## Ir(111)-(2×2)-O (θ = 1/4, fcc sites), Cl atom (in ClHSi; bonded to Si, and to Ir of the surface) of reacted SiH2Cl2 (split into ClHSi (on Ir and O), OH (with O from the slab, with no bond to the surface) and Cl (on Ir)), coverage 0.98 per nm²
RPBE ΔSCF on r2SCAN+rVV10 geometries results
remark: its lab check passed, but had no case like this; other products may be lower
BE(Cl 2p3/2) relative to the Fermi edge with single-line experimental calibration: 198.74 eV

## bare (100)-oriented copper surface, Cl atom (in ClMoO2; bonded to Mo) of reacted MoO2Cl2 (split into ClMoO2 (on Cu) and Cl (on Cu)), coverage 0.99 per nm²
PBEsol ΔSCF on r2SCAN+rVV10 geometries results
remark: its lab check passed, but had no case like this; other products may be lower
BE(Cl 2p3/2) relative to the Fermi edge with single-line experimental calibration: 198.64 eV

## bare (111)-oriented aluminum surface, Cl atom (bonded to Si, and to Al of the surface; one of 2 alike) of intact adsorbed SiH2Cl2, coverage 0.91 per nm²
PBEsol ΔSCF on r2SCAN+rVV10 geometries results
remark: its lab check passed, but had no case like this; partly dissociated, with a bond stretched by over 18%; at best metastable, as a reacted form is lower
BE(Cl 2p3/2) relative to the Fermi edge with single-line experimental calibration: 198.91 eV

## bare NiAl(110), Cl atom (bonded to Al, and to Al of the surface; one of 2 alike) of intact adsorbed AlCl3, coverage 1.08 per nm²
r2SCAN ΔSCF on r2SCAN+rVV10 geometries results
remark: its lab check passed, but had no case like this
BE(Cl 2p3/2) relative to the Fermi edge with single-line experimental calibration: 198.91 eV

## Ru(0001) slab with an ordered (2×2) overlayer of O adatoms in threefold hcp positions (¼ monolayer), Cl atom (bonded to Mo; one of 2 alike) of intact adsorbed MoCl5, coverage 0.99 per nm²
r2SCAN ΔSCF on r2SCAN+rVV10 geometries results
remark: its lab check passed, but had no case like this; at best metastable, as a reacted form is lower
BE(Cl 2p3/2) relative to the Fermi edge with single-line experimental calibration: 196.97 eV

## Si(100)-(2×1), with one OH and one H on each dimer, and every OH on the same side of the row, Cl atom (in BCl2; bonded to B; one of 2 alike) of reacted BCl3 (split into BCl2HO (with OH from the slab, with no bond to the surface) and Cl (on Si)), coverage 0.85 per nm²
PBEsol ΔSCF on r2SCAN+rVV10 geometries results
remark: its lab check passed, but had no case like this; other products may be lower
Cl 2p3/2 core-level binding energy (CLBE, from the surface's pre-adsorption vacuum level, aligned to one measured peak): 204.52 eV

## clean monoclinic ZrO2(-111) surface, Cl atom (bonded to O of the surface) of reacted Cl2 (split into Cl (on O) and Cl (on Zr)), coverage 0.75 per nm²
PBEsol ΔSCF on r2SCAN+rVV10 geometries results
remark: its lab check passed, but had no case like this; other products may be lower; less sure, as electrons probably drifted into a level that the hole pulls down
Cl 2p3/2 core-level binding energy (CLBE, from the surface's pre-adsorption vacuum level, aligned to one measured peak): 205.62 eV

## β-Si3N4(0001) surface with 6.0 NH2 and 6.0 NH groups per nm², Cl atom (in C3H7Cl2Si; bonded to Si; one of 2 alike) of the adsorbed product of the step N-H* + Si(nPr)Cl3 → N-Si(nPr)Cl2* + HCl, coverage 0.67 per nm²
r2SCAN ΔSCF on r2SCAN+rVV10 geometries results
remark: its lab check passed, but had no case like this; the product may have lower forms
Cl 2p3/2 core-level binding energy (CLBE, from the surface's pre-adsorption vacuum level, aligned to one measured peak): 203.98 eV

## bare a-Al2O3 surface, Cl atom (in Cl3Hf; bonded to Hf, and to Al of the surface) of reacted HfCl4 (split into Cl3Hf (on Al and O) and Cl (on Al)), coverage 0.90 per nm²
HSE06 ΔSCF on r2SCAN+rVV10 geometries results
remark: its lab check passed, but had no case like this; one small patch, and a learned potential made the glass; other products may be lower
Cl 2p3/2 core-level binding energy (CLBE, from the surface's pre-adsorption vacuum level, aligned to one measured peak): 206.19 eV

## bare MgO(100), Cl atom (bonded to Si, and to Mg of the surface) of intact adsorbed SiMe3Cl, coverage 0.71 per nm²
PBEsol ΔSCF on r2SCAN+rVV10 geometries results
remark: its lab check passed, but had no case like this; at best metastable, as a reacted form is lower
Cl 2p3/2 core-level binding energy (CLBE, from the surface's pre-adsorption vacuum level, aligned to one measured peak): 204.81 eV

## bare C54-TiSi2(001), Cl atom (in Cl3Ti; bonded to Ti, and to Ti of the surface; one of 3 alike) of reacted TiCl4 (split into Cl3Ti (on Si and Ti) and Cl (on Ti)), coverage 0.64 per nm²
RPBE ΔSCF on r2SCAN+rVV10 geometries results
remark: its lab check passed, but had no case like this; the thin slab distorts; the surface is metastable, as it has a lower form; other products may be lower
BE(Cl 2p3/2) relative to the Fermi edge with single-line experimental calibration: 199.26 eV

## Cl/Si0.5Ge0.5(100)-(2×1) with two Cl per dimer, one on each atom, surface Cl atom (bonded to Ge; 0.1 Å below the surface's top heavy atom; one of 4 alike)
HSE06 ΔSCF on r2SCAN+rVV10 geometries results
remark: one random arrangement of the alloy
binding energy E_b of the chlorine 2p3/2 level with respect to the vacuum level on a scale anchored to one measured peak: 204.19 eV

## α-cristobalite SiO2(101) with 4.9 Q³ silanols/nm², Cl atom (in Cl3H2HfO3Si; bonded to Hf; one of 3 alike) of the adsorbed product of the step Si-O-H* + HfCl4 → Si-O-HfCl3* + HCl (earlier: SiCl4 binds at O-H and loses Cl as HCl, then H2O replaces the grafted group's Cl with OH, releasing HCl (three times)), coverage 0.61 per nm²
HSE06 ΔSCF on r2SCAN+rVV10 geometries results
remark: its lab check passed, but had no case like this; the product may have lower forms
Cl 2p3/2 core-level binding energy (CLBE, from the surface's pre-adsorption vacuum level, aligned to one measured peak): 204.57 eV

## bare (0001)-oriented cobalt surface, Cl atom (in Cl4Mo; bonded to Mo, and to Co of the surface; one of 2 alike) of reacted MoCl5 (split into Cl4Mo (on Co) and Cl (on Co)), coverage 1.19 per nm²
PBEsol ΔSCF on r2SCAN+rVV10 geometries results
remark: its lab check passed, but had no case like this; other products may be lower
BE(Cl 2p3/2) relative to the Fermi edge with single-line experimental calibration: 198.44 eV

## pristine CoSi2(111) terminated by a complete Si–Co–Si triple layer, Cl atom (in Cl3Ta; bonded to Ta) of reacted TaCl5 (split into Cl3Ta (on Co and Si), Cl (on Si) and Cl (on Co and Si)), coverage 0.91 per nm²
r2SCAN ΔSCF on r2SCAN+rVV10 geometries results
remark: its lab check passed, but had no case like this; other products may be lower
BE(Cl 2p3/2) relative to the Fermi edge with single-line experimental calibration: 197.99 eV

## bare (110)-oriented molybdenum surface, Cl atom (bonded to Hf, and to 2 Mo of the surface) of intact adsorbed HfCl4, coverage 0.89 per nm²
r2SCAN ΔSCF on r2SCAN+rVV10 geometries results
remark: its lab check passed, but had no case like this
BE(Cl 2p3/2) relative to the Fermi edge with single-line experimental calibration: 199.56 eV